Calculated properties

Zn2Be2NaP3 in R-3m, rhombohedral, ordering with R-3m symmetry, 100% of pairs unlike by r2SCAN meta-GGA => onset of strong absorption (10 per μm) 2.092 eV, reflectance at 589 nm 33.03 %, refractive index at 589 nm 3.634, extinction coefficient at 589 nm 0.483, refractive index at 193 nm 1.416, extinction coefficient at 193 nm 2.666
SiN2 in Pa-3, cubic, uniaxial strain ∥ [001]: -2.4% by DFT-LDA (remark: doubtful) => hole mass (harmonic mean over directions) 0.726 m_e